Relaxed structures from a DFT study of the ligand transfer F* + Sn(acac)2 → acac* + SnF(acac), which hands acac to a top Hf atom (originally bonded to 5 F and 1 O) on amorphous HfO2 with 6.7 F per nm²

They can include metastable forms and reference structures, such as a clean host or a free molecule. Learned potentials proposed many of the starting structures, and made any amorphous part.

A slab (C10F8H20Hf28O59Sn), relaxed in r2SCAN+rVV10 with the first 49 atoms held:
126
Lattice="11.0452 0 0 -0.3012 10.8186 0 0 0 32.5" pbc="T T F"
H 3.936 6.808 6
O 4.147 7.473 6.655
H 0.503 1.544 7.021
H 2.618 3.776 7.005
O 1.034 0.885 7.479
O 1.971 3.436 7.627
H 6.892 8.544 7.691
O 1.544 9.102 7.869
O 9.528 8.735 8.066
Hf 3.057 7.979 8.209
H 4.377 10.627 8.22
O 2.018 6.307 8.3
O 4.565 9.685 8.312
O 6.901 8.257 8.61
Hf -0.088 9.996 8.559
O 10.165 4.413 8.75
Hf 2.333 1.742 8.914
O 4.261 1.958 8.916
Hf 1.026 4.792 8.981
H 6.879 6.044 8.958
O 9.872 0.572 9.287
O 6.962 5.309 9.578
O 7.571 2.533 9.751
Hf 8.725 8.243 9.782
O 1.72 0.124 9.932
Hf 5.617 9.168 10.042
O 1.548 3.061 10.13
Hf 8.717 4.309 10.109
O 3.958 7.954 10.117
Hf 5.618 2.347 10.356
O 9.403 6.454 10.389
O 10.53 9.066 10.431
O 5.564 0.263 10.567
Hf 8.797 1.012 10.78
O 7.66 9.826 10.836
O 0.983 5.385 10.872
O 5.046 4.194 10.951
O 6.887 7.56 10.973
O 9.74 2.813 11.216
Hf 6.206 5.764 11.69
O 1.466 8.172 11.661
Hf 0.733 10.249 11.7
Hf -0.152 6.857 11.828
Hf 0.517 3.438 11.92
O 7.726 4.499 11.956
O 4.279 2.079 12.061
O 6.846 1.814 12.203
Hf 3.387 7.977 12.179
O 5.192 9.052 12.168
O 9.944 0.183 12.269
O 0.977 1.5 12.351
O 4.18 6.147 12.363
O 10.296 5.045 12.606
O 2.784 10.204 12.577
Hf 5.133 0.306 12.654
Hf 7.389 8.714 12.732
Hf 4.035 3.964 12.811
O 9.412 8.116 12.802
O 2.049 4.122 13.191
O 6.853 6.845 13.376
O 6.685 10.456 13.513
Hf 7.379 3.159 13.622
O 5.779 4.377 13.647
O 0.42 9.905 13.725
O 0.396 6.86 13.932
Hf 10.732 1.073 13.993
O -0.044 3.158 14.244
O 2.971 8.121 14.234
O 8.809 1.792 14.338
O 4.435 0.174 14.577
O 3.796 2.799 14.571
Hf 10.298 5.139 14.586
O 8.305 4.748 14.724
Hf 10.137 8.605 14.756
Hf 2.224 10.118 14.762
O 7.896 8.671 14.886
O 1.523 1.206 15.029
Hf 1.913 3.316 15.123
Hf 7.826 0.175 15.188
O 6.449 1.87 15.164
Hf 7.476 6.614 15.227
O 3.35 5.301 15.419
Hf 1.918 6.857 15.391
O 9.555 10.512 15.367
O 9.479 6.817 15.632
F 5.474 7.141 15.716
O 0.849 5.028 15.846
O 0.939 8.625 15.864
Hf 4.605 1.649 15.969
F 2.978 10.798 16.632
H 8.859 3.953 16.704
F 6.434 10.497 16.746
F 5.179 3.672 16.777
F 2.801 2.656 16.88
Hf 4.625 5.619 16.895
F 6.803 5.566 16.883
F 3.017 7.098 17.13
H 10.369 3.286 17.398
C 9.378 3.671 17.629
H 9.79 1.054 17.736
F 5.143 1.397 18.016
H 9.449 4.575 18.234
C 8.886 1.313 18.273
C 8.521 2.66 18.302
H 9.375 9.647 18.287
O 5.228 6.99 18.472
H 7.691 9.079 18.451
O 3.635 4.848 18.56
O 7.464 3.133 18.864
C 8.47 9.709 18.889
C 8.243 0.285 18.969
H 4.786 9.472 19.16
C 4.545 7.405 19.458
H 1.231 4.472 19.571
C 3.119 5.416 19.592
O 7.22 0.444 19.73
Sn 5.906 2.098 19.79
H 8.668 9.336 19.896
C 4.902 8.758 19.981
C 3.505 6.666 20.05
C 2.052 4.625 20.276
H 5.955 8.783 20.263
H 2.438 3.633 20.522
H 4.286 9.058 20.827
H 2.998 7.083 20.908
H 1.68 5.113 21.174

A slab (C10F8H20Hf28O59Sn), relaxed in r2SCAN+rVV10 with the first 49 atoms held:
126
Lattice="11.0452 0 0 -0.3012 10.8186 0 0 0 32.5" pbc="T T F"
H 3.936 6.808 6
O 4.147 7.473 6.655
H 0.503 1.544 7.021
H 2.618 3.776 7.005
O 1.034 0.885 7.479
O 1.971 3.436 7.627
H 6.892 8.544 7.691
O 1.544 9.102 7.869
O 9.528 8.735 8.066
Hf 3.057 7.979 8.209
H 4.377 10.627 8.22
O 2.018 6.307 8.3
O 4.565 9.685 8.312
O 6.901 8.257 8.61
Hf -0.088 9.996 8.559
O 10.165 4.413 8.75
Hf 2.333 1.742 8.914
O 4.261 1.958 8.916
Hf 1.026 4.792 8.981
H 6.879 6.044 8.958
O 9.872 0.572 9.287
O 6.962 5.309 9.578
O 7.571 2.533 9.751
Hf 8.725 8.243 9.782
O 1.72 0.124 9.932
Hf 5.617 9.168 10.042
O 1.548 3.061 10.13
Hf 8.717 4.309 10.109
O 3.958 7.954 10.117
Hf 5.618 2.347 10.356
O 9.403 6.454 10.389
O 10.53 9.066 10.431
O 5.564 0.263 10.567
Hf 8.797 1.012 10.78
O 7.66 9.826 10.836
O 0.983 5.385 10.872
O 5.046 4.194 10.951
O 6.887 7.56 10.973
O 9.74 2.813 11.216
Hf 6.206 5.764 11.69
O 1.466 8.172 11.661
Hf 0.733 10.249 11.7
Hf -0.152 6.857 11.828
Hf 0.517 3.438 11.92
O 7.726 4.499 11.956
O 4.279 2.079 12.061
O 6.846 1.814 12.203
Hf 3.387 7.977 12.179
O 5.192 9.052 12.168
O 9.944 0.183 12.268
O 0.978 1.499 12.35
O 4.179 6.147 12.363
O 10.295 5.046 12.605
O 2.783 10.202 12.576
Hf 5.134 0.306 12.653
Hf 7.388 8.711 12.735
Hf 4.036 3.964 12.811
O 9.41 8.116 12.802
O 2.05 4.121 13.191
O 6.853 6.843 13.376
O 6.688 10.457 13.513
Hf 7.378 3.161 13.625
O 5.779 4.377 13.648
O 0.419 9.904 13.724
O 0.393 6.861 13.932
Hf 10.731 1.069 13.989
O -0.046 3.156 14.234
O 2.97 8.121 14.234
O 8.809 1.79 14.35
O 4.43 0.177 14.572
O 3.796 2.801 14.574
Hf 10.294 5.14 14.585
O 8.305 4.745 14.727
Hf 10.136 8.602 14.755
Hf 2.223 10.117 14.761
O 7.892 8.666 14.89
O 1.518 1.204 15.029
Hf 1.912 3.313 15.122
Hf 7.817 0.169 15.193
O 6.45 1.874 15.164
Hf 7.474 6.604 15.23
O 3.351 5.303 15.423
Hf 1.916 6.856 15.389
O 9.551 10.506 15.362
O 9.478 6.816 15.634
F 5.47 7.138 15.71
O 0.849 5.026 15.84
O 0.938 8.624 15.862
Hf 4.608 1.645 15.969
H 9.557 3.152 16.366
F 2.98 10.799 16.632
F 6.348 10.492 16.7
F 5.18 3.678 16.789
F 2.798 2.657 16.881
Hf 4.621 5.627 16.9
F 6.798 5.58 16.898
F 3.003 7.092 17.136
C 9.597 3.424 17.428
H 9.792 0.823 17.644
H 9.327 4.471 17.554
H 10.618 3.245 17.771
F 5.138 1.412 18.02
C 8.632 2.532 18.135
C 8.907 1.162 18.17
H 9.247 9.46 18.31
H 7.52 9.027 18.418
O 5.21 7.022 18.468
O 3.652 4.85 18.577
O 7.609 3.102 18.658
C 8.21 0.213 18.923
C 8.329 9.6 18.88
H 4.729 9.504 19.118
C 4.517 7.435 19.447
H 1.269 4.433 19.643
C 3.141 5.413 19.614
O 7.217 0.478 19.696
Sn 6.012 2.218 19.694
H 8.462 9.222 19.896
C 4.834 8.804 19.953
C 3.5 6.676 20.056
C 2.107 4.6 20.325
H 5.877 8.854 20.268
H 2.519 3.616 20.559
H 4.189 9.106 20.776
H 2.991 7.089 20.915
H 1.749 5.08 21.233

A slab (C5F7H13Hf28O57), relaxed in r2SCAN+rVV10 with the first 49 atoms held:
110
Lattice="11.0452 0 0 -0.3012 10.8186 0 0 0 32.5" pbc="T T F"
H 3.936 6.808 6
O 4.147 7.473 6.655
H 0.503 1.544 7.021
H 2.618 3.776 7.005
O 1.034 0.885 7.479
O 1.971 3.436 7.627
H 6.892 8.544 7.691
O 1.544 9.102 7.869
O 9.528 8.735 8.066
Hf 3.057 7.979 8.209
H 4.377 10.627 8.22
O 2.018 6.307 8.3
O 4.565 9.685 8.312
O 6.901 8.257 8.61
Hf -0.088 9.996 8.559
O 10.165 4.413 8.75
Hf 2.333 1.742 8.914
O 4.261 1.958 8.916
Hf 1.026 4.792 8.981
H 6.879 6.044 8.958
O 9.872 0.572 9.287
O 6.962 5.309 9.578
O 7.571 2.533 9.751
Hf 8.725 8.243 9.782
O 1.72 0.124 9.932
Hf 5.617 9.168 10.042
O 1.548 3.061 10.13
Hf 8.717 4.309 10.109
O 3.958 7.954 10.117
Hf 5.618 2.347 10.356
O 9.403 6.454 10.389
O 10.53 9.066 10.431
O 5.564 0.263 10.567
Hf 8.797 1.012 10.78
O 7.66 9.826 10.836
O 0.983 5.385 10.872
O 5.046 4.194 10.951
O 6.887 7.56 10.973
O 9.74 2.813 11.216
Hf 6.206 5.764 11.69
O 1.466 8.172 11.661
Hf 0.733 10.249 11.7
Hf -0.152 6.857 11.828
Hf 0.517 3.438 11.92
O 7.726 4.499 11.956
O 4.279 2.079 12.061
O 6.846 1.814 12.203
Hf 3.387 7.977 12.179
O 5.192 9.052 12.168
O 9.943 0.186 12.27
O 0.974 1.498 12.355
O 4.176 6.144 12.358
Hf 5.151 0.318 12.648
O 10.302 5.041 12.61
O 2.769 10.197 12.582
Hf 7.388 8.707 12.748
Hf 4.038 3.966 12.81
O 9.404 8.118 12.822
O 2.052 4.104 13.199
O 6.858 6.837 13.38
O 6.693 10.461 13.521
Hf 7.389 3.177 13.609
O 5.78 4.395 13.639
O 0.408 9.894 13.731
O 0.398 6.855 13.939
Hf 10.732 1.058 14
O 2.98 8.099 14.231
O 8.796 1.769 14.342
O -0.043 3.142 14.257
O 4.436 0.137 14.555
O 3.806 2.761 14.558
Hf 10.302 5.135 14.596
O 8.322 4.729 14.726
Hf 10.123 8.601 14.778
Hf 2.219 10.105 14.76
O 7.847 8.663 14.922
O 1.536 1.176 15.027
O 6.41 1.924 15.018
Hf 1.916 3.306 15.135
Hf 7.786 0.22 15.19
Hf 7.46 6.575 15.236
O 3.345 5.218 15.425
Hf 1.935 6.842 15.395
O 9.511 10.507 15.365
O 9.466 6.812 15.627
F 5.467 7.068 15.753
Hf 4.626 1.623 15.919
O 0.853 5.017 15.852
O 0.956 8.613 15.86
F 3.371 0.006 16.659
F 6.47 0.149 16.757
F 6.764 5.399 16.807
F 2.831 2.588 16.862
F 5.163 3.488 16.935
Hf 4.624 5.503 16.914
F 3.086 7.085 17.091
O 3.485 4.854 18.509
O 5.302 6.808 18.48
H 5.117 9.3 19.392
H 1.044 4.75 19.522
C 4.697 7.241 19.512
C 3.04 5.437 19.564
C 3.579 6.61 20.076
C 5.252 8.491 20.115
C 1.885 4.756 20.22
H 6.327 8.377 20.265
H 2.142 3.712 20.407
H 3.138 7.036 20.965
H 1.587 5.24 21.147
H 4.769 8.757 21.052
